Calculated properties

| compound | space group | case | theory | average volume per atom [Å^3/atom] |
|---|---|---|---|---|
| Hf2IrNi3 | R-3m, no. 166 | - | DFT (r2SCAN) | 14 |
| ordered In0.25Al0.75P0.75Sb0.25 | Pmm2, no. 25 | -1.5% biaxial strain in the (001) plane | DFT (PBEsol) | 23 |
| ordered PbSe0.25Te0.75 | P4/mmm, no. 123 | - | HISS | 33 |
| MgCdGe2Bi3As | P1, no. 1 | - | DFT (PBEsol) | 31 |